Computed values

| crystal | system | theory | remark | thermochemical threshold Eth(0 K) [eV] |
|---|---|---|---|---|
| the gas-phase dissociative electron attachment e⁻ + MoO(OH) → MoO + OH⁻ | - | r2SCAN-D4//ωB97X-D3(BJ) | not checked against measurements | 3.27 |
| the gas-phase dissociative electron attachment e⁻ + GaMe2Cl → GaMeCl + CH3⁻ | - | PBE0-D3(BJ)//ωB97X-D3(BJ) | not checked against measurements | 3.17 |
| the gas-phase ion-pair formation e⁻ + GaH2(OMe) → GaH(OMe)⁺ + H⁻ + e⁻ | - | r2SCAN-D4//ωB97X-D3(BJ) | not checked against measurements | 9.77 |
| gas-phase dissociative electron attachment e⁻ + SiH(NMe2)3 → SiH(NMe2)2⁻ + NMe2 | - | r2SCAN-D4//ωB97X-D3(BJ) | not checked against measurements | 2.87 |
| the gas-phase dissociative ionization e⁻ + InMe2(hfac) → InMe2 + hfac⁺ (rearranged) + 2 e⁻ | hfac: hexafluoroacetylacetonato | B2GP-PLYP-D3(BJ)//ωB97X-D3(BJ) | not checked against measurements | 14.61 |
| gas-phase dissociative electron attachment e⁻ + LaCl2(OMe) → LaCl2⁻ + OCH3 | - | CCSD(T)//ωB97X-D3(BJ) | not checked against measurements | 3.62 |
| gas-phase dissociative ionization e⁻ + B(allyl)Cl2 → BCl2 + allyl⁺ + 2 e⁻ | - | PBE0-D3(BJ)//ωB97X-D3(BJ) | not checked against measurements | 11.83 |
| gas-phase dissociative ionization e⁻ + CMe2 → CMe⁺ + CH3 + 2 e⁻ | - | ωB97M-V//ωB97X-D3(BJ) | not checked against measurements; a ground state's spin is unsure | 11.91 |
| the gas-phase ion-pair formation e⁻ + AlMe2(NCO) → AlMe(NCO)⁺ + CH3⁻ + e⁻ | - | B2GP-PLYP-D3(BJ)//ωB97X-D3(BJ) | not checked against measurements | 10.34 |
| gas-phase dissociative ionization e⁻ + Ti(NEtMe)4 → Ti(NEtMe)3 + NEtMe⁺ (rearranged) + 2 e⁻ | - | ωB97M-V//ωB97X-D3(BJ) | not checked against measurements | 8.43 |
| gas-phase dissociative electron attachment e⁻ + SnMe3(CH2tBu) → SnMe2(CH2tBu)⁻ + CH3 | - | ωB97M-V//ωB97X-D3(BJ) | not checked against measurements | 1.32 |
| the gas-phase dissociative electron attachment e⁻ + SiHClBrI → SiHClBr + I⁻ | - | B2GP-PLYP-D3(BJ)//ωB97X-D3(BJ) | not checked against measurements | 0.17 |
| gas-phase dissociative ionization e⁻ + Hacnac → acnac⁺ (rearranged) + H + 2 e⁻ | parent molecule: 4-methylamino-3-penten-2-one, acnac: the neutral radical of the 4-methylamino-3-penten-2-onato ligand | PBE0-D3(BJ)//ωB97X-D3(BJ) | - | 9.96 |
| MoS2⁻ + O dissociation channel of electron attachment to an isolated MoOS2 molecule | - | r2SCAN-D4//ωB97X-D3(BJ) | not checked against measurements | 3.49 |
| gas-phase dissociative electron attachment e⁻ + GeH2(NMe2) → GeH(NMe2)⁻ + H | - | PBE0-D3(BJ)//ωB97X-D3(BJ) | not checked against measurements | 1.38 |
| production of NH2⁻ plus SiCl by dissociative attachment of a free electron to vapor-phase SiCl(NH2) | - | CCSD(T)//ωB97X-D3(BJ) | not checked against measurements | 3.77 |
| gas-phase dissociative electron attachment e⁻ + TaF4(OtBu) → TaF3(OtBu)⁻ + F | - | r2SCAN-D4//ωB97X-D3(BJ) | not checked against measurements | 4.96 |
| gas-phase electron-impact dissociative ionization CoCl2Br + e⁻ → Cl⁺ + CoClBr + 2e⁻ | - | ωB97M-V//ωB97X-D3(BJ) | not checked against measurements | 14.62 |
| electron-impact ion-pair formation from gas-phase SnH2(NH2)2 yielding SnH2(NH2)⁺ and NH2⁻ | - | PBE0-D3(BJ)//ωB97X-D3(BJ) | not checked against measurements | 9.40 |
| loss of neutral SH on electron ionization of gas-phase Ti(SH) to leave Ti⁺ and 2 free electrons | - | ωB97M-V//ωB97X-D3(BJ) | not checked against measurements; unsure, as CCSD(T) disagrees | 9.68 |
| gas-phase dissociative ionization e⁻ + PH(OMe) → PH⁺ + OCH3 + 2 e⁻ | - | B2GP-PLYP-D3(BJ)//ωB97X-D3(BJ) | not checked against measurements | 13.38 |
| gas-phase dissociative electron attachment e⁻ + iPr-amd → (CH3)2CHNC(CH3)N + iPr⁻ | parent molecule: the neutral radical of the N,N'-diisopropylacetamidinato ligand | B2GP-PLYP-D3(BJ)//ωB97X-D3(BJ) | not checked against measurements | 3.44 |
| dissociative electron capture by gaseous FeF(CO)3 to give Fe(CO)3 + F⁻ | - | r2SCAN-D4//ωB97X-D3(BJ) | not checked against measurements; a ground state's spin is unsure | 0.90 |
| gas-phase ion-pair formation e⁻ + SnMe3(CH2Ph) → SnMe2(CH2Ph)⁺ + CH3⁻ + e⁻ | - | B2GP-PLYP-D3(BJ)//ωB97X-D3(BJ) | not checked against measurements | 8.92 |